Simulation summary

With r2SCAN on r2SCAN+rVV10 geometries, we obtain for a surface O atom (bonded to 2 H and 3 Mg; donating 2 H bonds to O; 0.3 Å above the adsorbate-free surface's top heavy atom) beside reacted acetylacetone (enol) (split into C5H7O2 (with no bond to the surface) and H (on O)) on (111) facet of MgO, hydroxylated to 13.1 bridging OH per nm² (θ = 1.09 nm⁻²) (remark: other products may be lower) a ground-state Bader charge of O of -1.46 e and a Bader charge of O with the core hole (hole charge included) of -0.89 e.

With optB88-vdW on rev-vdW-DF2 geometries, we obtain for an ordered monolayer of the thiol C6H6S (R-SH → RS* + ½ H2, R = phenyl) on adsorbate-free Ir(111) surface (3.93 molecules per square nanometre, with 2 in the computational cell) (remark: not checked against measurements; a thicker slab probably binds a little more strongly) a reaction energy per molecule relative to the uncoated surface and gas-phase molecules (negative = favorable) of -1.97 eV.

Calculations on the reaction NH2* + H2O → OH* + NH3 (surface group's replacement) on amorphous Si2N2O with 1.7 NH2, 3.4 OH and 3.4 NH per nm² (1.18 nm² supercell) with HSE06-D3(BJ)//r2SCAN+rVV10 (remark: one patch of a glass that a learned potential made) yield a calculated thin-slab band gap including surface states before the reaction of 5.20 eV, a position of the slab's highest filled level on the vacuum scale prior to the reaction step of -6.25 eV, a slab LUMO energy relative to vacuum before the reaction step of -1.06 eV and a calculated energy gap of the thin slab including surface states at the reaction's saddle point of 4.98 eV.

With DFT-r2SCAN, we obtain for an O atom (bonded to 1 In, 1 Ga and 2 Zn; 2.36 Å from the defect) at an O vacancy holding two H (charge +2; as one H on metal and a hydroxyl; the missing O was bonded to 3 In and 1 Zn; nearest metals In at 2.1 Å, In at 2.1 Å, Zn at 2.5 Å, In at 2.6 Å and Zn at 3.2 Å) in amorphous mixed oxide of indium, gallium and zinc in the atomic proportions 2:1:3 (remark: not checked against measurements; a learned potential made the glass; without the cell's charged background, about 0.2 eV higher per unit of positive charge; with the core hole its sign may differ) an O 1s binding energy shift without final-state effects, relative to the O average in the defect-free film of 0.20 eV and an initial-state O 1s core-level binding energy shift relative to the same atom in the defect-free structure of 0.39 eV.

Calculations on Hg on Al's site in wurtzite AlN [P63mc] (charge 0, spin 1/2, about C3v symmetry, nucleus: N with 4 Al at 1.89 Å, 2.86 Å from the atom with the most spin, mean of 3 alike) with r2SCAN on HSE06 geometries yield a ¹⁴N nuclear quadrupole coupling constant of -0.08 MHz and a site spin magnetisation (Voronoi-cell integration) of 0.039 electrons.

With DFT-r2SCAN, we obtain for an isolated [001] wire in vacuum, 1.51 nm in diameter, of TiSi<sub>2</sub> [Cmcm, #63] (45 atoms/cell, cell formula Ti<sub>15</sub>Si<sub>30</sub>) (remark: this method missed its lab check on elements' work functions; magnetic here, unlike the bulk, perhaps spuriously) a workfunction ϕ of 4.38 eV.

Calculations on the band of the scissor of NH2 bonded to Hf and Si (3 modes per cell) at the reacting site after the step N-H* + HfCl4 → N-HfCl3* + HCl on NH<sub>2</sub>/NH-terminated β-Si<sub>3</sub>N<sub>4</sub>(0001) (6.0 NH<sub>2</sub> nm⁻², 6.0 NH nm⁻²) (cell area 1.5 nm²) with DFT-PBEsol (remark: such values missed their lab check in r2SCAN+rVV10; the product may have lower forms) yield an intensity-weighted mean harmonic frequency of 1490 cm⁻¹.

Calculations on vacant O site near the boundary between Al<sub>2</sub>O<sub>3</sub> and In<sub>0.5</sub>Ga<sub>0.5</sub>As(110) (3.3 Å into the amorphous Al2O3 from interface 2, the lower (110) face of In0.5Ga0.5As against Al2O3, at a site bonded to 3 Al) with DFT-r2SCAN (remark: one site in one model; shallow levels aren't counted) yield a thermodynamically stable charge state for all Fermi levels in the In<sub>0.5</sub>Ga<sub>0.5</sub>As gap of 0.00 e.

Calculations on an O atom (bonded to 1 In and 3 Ga; 3.99 Å from the defect) at an O vacancy holding one H (charge +1; as H on metal; the missing O was bonded to 1 In and 2 Ga; nearest metals Ga at 1.8 Å, Ga at 1.9 Å, In at 2.1 Å, Ga at 3.0 Å and Ga at 3.3 Å) in amorphous In-Ga mixed oxide with a molar In-to-Ga ratio of 1:2 with LAK on r2SCAN geometries (remark: such values missed their lab check; a learned potential made the glass) yield an electric quadrupole coupling constant C_Q of the O-17 nucleus of 2.37 MHz.

With DFT-r2SCAN, we obtain for an O atom (neighbours Ga at 1.80 Å (which has 3 O), Ga at 1.91 Å (4 O), Zn at 1.96 Å (4 O); 4.36 Å from the defect) at an O vacancy holding one H (charge 0; as H on metal; the missing O was bonded to 2 In and 2 Zn; nearest metals In at 2.0 Å, Zn at 2.2 Å, Zn at 2.2 Å, In at 2.2 Å and Ga at 2.7 Å) in underdense amorphous InGaZnO<sub>4</sub> of density 5.24 g/cm³ (remark: a learned potential made the glass; it may ionize in a larger cell; this form is never the stable one in HSE06) a local s spin magnetization inside the PAW sphere of 0.006 electrons and a p-orbital spin population in the atom's PAW sphere of 0.070 electrons.

Calculations on the reaction O-SiMe2Cl* + H2O → O-SiMe2(OH)* + HCl (co-reactant's ligand exchange; following O-H* + SiMe2Cl2 → O-SiMe2Cl* + HCl; the grafted Si is bonded to one O of the surface) on OH-terminated amorphous SiO<sub>2</sub> (4.1 OH nm⁻²) (1.45 nm² supercell) with r2SCAN+rVV10 (remark: this method missed its lab check on barriers; one patch of a glass that a learned potential made) yield an intrinsic activation energy (adsorbed state to transition state) of 0.91 eV, a relative energy of the TS (separated reactants = 0) of 0.39 eV and a reverse barrier height measured from the adsorbed product state of 0.87 eV.

With r2SCAN+rVV10, we obtain for the band of the antisymmetric Co-O stretch of O bonded to three Co (2 modes per cell) at the reacting site after the step MoO2Cl2 → MoOCl2* + O* on bare Co(0001) (0.8 nm² cell) (remark: the product may have lower forms) a mean bond distance of the stretching bonds of 1.855 Å and a Cartesian interatomic force constant along the bond of 9.7 eV/Å².

Calculations on a substitutional Ru impurity at the Zr site (RuZr) in baddeleyite (ZrO<sub>2</sub>) (charge 0, spin 1, about C1 symmetry, nucleus: Zr with 7 O at 2.06 to 2.30 Å, 3.34 Å from the atom with the most spin) with DD-PBE0 on HSE06 geometries (remark: hardly checked against measurements for such a metal; the isotropic part lacks core polarization) yield an axial hyperfine parameter b of ⁹¹Zr (defined by A∥ = a + 2b) of -0.75 MHz.

With DFT-r2SCAN, we obtain for an O atom (bonded to 4 Zn; 3.46 Å from the defect) at interstitial H (charge -1; as H on metal; nearest metals Zn at 1.6 Å, Ga at 2.2 Å, Ga at 2.6 Å, Ga at 3.0 Å and Zn at 3.1 Å) in amorphous In-Ga-Zn oxide (In:Ga:Zn = 1:1:4) (remark: not checked against measurements; a learned potential made the glass; usually not the lowest form at this charge; includes a lasting rearrangement of the glass; without the cell's charged background, about 0.2 eV higher per unit of positive charge; with the core hole its sign may differ) an O 1s binding energy shift without final-state effects, relative to the O average in the defect-free film of 0.53 eV and an initial-state O 1s core-level binding energy shift relative to the same atom in the defect-free structure of -0.11 eV.

Calculations on the conversion of aqueous [Cr(NO<sub>3</sub>)(H<sub>2</sub>O)<sub>5</sub>]²⁺ to [Cr(NO<sub>3</sub>)<sub>2</sub>(H<sub>2</sub>O)<sub>4</sub>]⁺ by uptake of NO<sub>3</sub>⁻ and loss of H<sub>2</sub>O (ligand, in any protonation state: nitrate) with PBE0-D3(BJ)/SMD//B3LYP-D4 with no outer waters (remark: the same calculation in ωB97M-V/SMD missed its lab check; the method's mean absolute error on like measurements is 10.0 log units) yield a log stability constant (log₁₀ K) at 25 °C of 3.6.

With ωB97M-V//r2SCAN+rVV10, we obtain for the reaction PbI* + F* + SiI4(g) → PbI2* + SiFI3(g) at a top Pb atom (originally bonded to 7 F) on β-PbF<sub>2</sub>(111) slab (1.35 nm² surface cell) (remark: not checked against measurements; may include a rearrangement of the surface) a ΔE<sub>uptake</sub> of the ligand of -1.11 eV.

With DD-r2SCAN, we obtain for the Al–Al complex (AlC–AlC) in diamond (C) (lowest-energy configuration for each charge state) (remark: the pair may not be bound) an ε(−/0) − E<sub>v</sub> of 4.05 eV, a ∂(ε(0/-1) − E<sub>VBM</sub>)/∂P of 10 meV/GPa and a pressure coefficient of E<sub>C</sub> − ε(0/-1) of -4 meV/GPa.

Calculations on (10-11) cleavage of NbLiO<sub>3</sub> [R3c, #161] (corrugated cut in the LiNbO<sub>3</sub>-type structure, halves interpenetrating by 0.60 Å, O the outermost species on both sides) with r2SCAN+rVV10 on r2SCAN geometries (remark: not checked against measurements; may depend on the slab's thickness; the slab may have begun to change phase, so it may depend on the thickness) yield a relaxed cleavage energy (sum over both faces, 1×1 cell) of 3.06 J m⁻².

With HSE06 on r2SCAN+rVV10 geometries, we obtain for ZnS:Cd (25 cat%), layered hexagonal structure with the layers fixed flat (no applied stress, one SQS realization with cell contents Zn<sub>36</sub>Cd<sub>12</sub>S<sub>48</sub>) (remark: not checked against measurements) a VBM position with the wurtzite VBM as zero, anion-aligned of 0.01 eV and a ΔCBM vs. wurtzite, anion alignment of -0.54 eV.

Calculations on C substituting for O near the a-Al<sub>2</sub>O<sub>3</sub>/a-InGaZnO<sub>4</sub> interface (0.1 Å deep in a-InGaZnO<sub>4</sub>, measured from interface 2) with HISS (remark: one site in one model; shallow levels aren't counted; includes a wider rearrangement of the stack; its depth differs with its charge) yield a stable charge state at the a-InGaZnO<sub>4</sub> VBM of 6 e and a stable charge state at the CBM of amorphous InGaZnO<sub>4</sub> of 0.00 e.

Calculations on the net deposition reaction TiCl<sub>4</sub> (g) + 3 SiH<sub>3</sub>N(CH<sub>3</sub>)<sub>2</sub> (g) -> TiSi (s) + 3 CH<sub>3</sub>NCH<sub>2</sub> (g) + 2 SiCl<sub>2</sub> (g) + 6 H<sub>2</sub> (g) with ωB97M(2) with measured sublimation enthalpies and rev-vdW-DF2's formation energy of the solid (remark: the same calculation in ωB97M-V missed its lab check) yield a reaction enthalpy at 298 K of 6.55 eV.

With ωB97M-V with measured sublimation enthalpies and rev-vdW-DF2's formation energy of the solid, we obtain for the reaction Sc(Me-amd)Cp2(g) + 5/2 [AlI3]2(g) + 6 H2(g) → Al3Sc(s) + 2 AlCp(g) + CH3NCCH2(g) + HCN(g) + 15 HI(g) (Me-amd: N,N'-dimethylacetamidinate) (remark: this method missed its lab check) a reaction enthalpy at 298 K of 23.39 eV.

With DD-PBE0 on HSE06 geometries, we obtain for a substitutional Mo impurity at the Ga site (MoGa) in beta-Ga<sub>2</sub>O<sub>3</sub> (charge +2, spin 1/2, on the Ga site with 6 O at a mean 2.00 Å, about Cs symmetry, nucleus: Ga with 4 O at 1.82 to 1.91 Å, 3.52 Å from the atom with the most spin, mean of 2 alike) an e²qQ/h for ⁶⁹Ga of 24.2 MHz and a site spin magnetisation (Voronoi-cell integration) of 0.001 electrons.

Calculations on diamond-cubic Ge (Fd-3m) with 3.12% of its atoms replaced by Cd (1.4×10²¹ cm⁻³) (neutral dopants in a periodic supercell, undoped r2SCAN lattice parameters, without SOC, CBM taken at L) with LAK on r2SCAN geometries (remark: the same calculation in HSE06 missed its lab check) yield a calculated band gap change of the undoped host at the same hole concentration in a jellium background of 0.014 eV, a blue shift of the absorption edge of the undoped host at the same hole concentration in jellium of 1.207 eV, an optical mass of the pristine host at the same hole density with compensating jellium of 0.375 mₑ and a bare plasma energy of the undoped host with the same number of holes in jellium of 3.17 eV.

With r2SCAN+rVV10//rev-vdW-DF2, we obtain for CF on Ru(0001) with 5.9 preadsorbed N atoms per nm² (surface cell area 1.02 nm²) (remark: the same calculation in rev-vdW-DF2 missed its lab check on clean surfaces) a formation energy referenced to gas-phase CH<sub>4</sub>, HF and H<sub>2</sub> of 1.70 eV and a coverage-induced change in adsorption energy from the clean surface (positive if weaker) of 0.58 eV.

Calculations on Ru_6 cluster supported on a MoTe<sub>2</sub> monolayer (most stable structure located, not reacted with the substrate) with rev-vdW-DF2 (remark: the same calculation in r2SCAN+rVV10 missed its lab check; an atom lies within the surface; includes the cost of raising sunken adatoms to the surface; rests on an intact structure that is metastable against reacting with the surface; its magnetic state differs between methods) yield an energy released per atom when isolated adatoms aggregate into the cluster (positive if exothermic) of -0.06 eV and a reaction energy for cluster(N) → cluster(N−1) + isolated adatom, all adsorbed of 0.36 eV.

Calculations on a wurtzite-structured Al<sub>0.86</sub>B<sub>0.14</sub>N(0001) thin film with tungsten-terminated WN(0001) top and bottom electrodes shorted together (8 cation layers, chemically ordered alloy with zigzag chains of the minority cation, NiAs-structured WN strained to fit the film, single ferroelectric domain) with PBEsol on r2SCAN+rVV10 geometries (remark: the same calculation in r2SCAN+rVV10 missed its lab check; the electrode is strained by up to 5.5%; an interface reacted; includes any change in the interface's bonding) yield an electron barrier with polarization pointing away from the electrode minus that with it pointing toward the electrode of -0.28 eV.

With RPBE, we obtain for Co substituting for Si at the (211) twin boundary in C11b WSi2 (one solute atom per 0.85 nm²) (remark: not checked against measurements; the solute relaxes over 1 Å off that site) an E<sub>seg</sub>,min (from a substitutional site in bulk WSi<sub>2</sub>, negative if bound) of -2.18 eV.

With r2SCAN on HSE06 geometries, we obtain for the vacancy–Li complex (VN–LiGa) in wurtzite GaN [P6<sub>3</sub>mc, #186] (spin-1/2 center with charge 0, near-Cs symmetry) (remark: this charge is never the stable one) a net unpaired spin on all gallium atoms combined of 0.59 electrons, a net unpaired spin on all lithium atoms combined of 0.05 electrons and a net unpaired spin on all nitrogen atoms combined of 0.36 electrons.

Calculations on the reaction AlF2* → AlF* + F* on Al/Ru-terminated RuAl(110) with harmonic transition-state theory on optB88-vdW//rev-vdW-DF2 (remark: the same calculation in rev-vdW-DF2 missed its lab check on barriers) yield a log10(k<sub>1</sub>/s⁻¹), forward step, T = 200 °C of 8.2, a log10(k<sub>1</sub>/s⁻¹), forward step, T = 300 °C of 9.1, a log10(k<sub>1</sub>/s⁻¹), forward step, T = 400 °C of 9.7 and a log10 of the reverse reaction rate per site in s⁻¹ at unit coverages and 300 °C of 12.4.

With RPBE on r2SCAN geometries, we obtain for Be interstitial in a-Zr<sub>41</sub>Si<sub>11</sub>N<sub>48</sub> (relaxed from the largest voids, site-averaged) (remark: the same calculation in r2SCAN missed its lab check; a learned potential made the glass; the glass settled further at some sites; single hops understate the barrier to diffusion) a min E<sub>m</sub> (single hop) of 1.07 eV and a transition-state solution energy for the easiest hop, relative to bulk beryllium of 0.92 eV.

Calculations on Si–O bond cleavage in the low-k organosilicate cluster model Si(OSiH<sub>3</sub>)(CH<sub>3</sub>)<sub>2</sub>–OSiH<sub>3</sub> by two HF molecules in aqueous solution (3 extra explicit H2O, [preassociated etchant] = 1 M, direct route, no adduct) with LC-ωPBE-D3(BJ)/SMD//B3LYP-D4 (remark: this method missed its lab check) yield a Gibbs free energy of association of the separated reactants into the reactant complex at 25 °C of 31.8 kJ/mol, a ΔG(TS) vs. isolated reactants at 25 °C (Si–F formation, Si–O scission, 5 H transfers) of 80.9 kJ/mol and a relative Gibbs energy of the post-reaction complex (25 °C, separated reactants as zero) of 28.3 kJ/mol.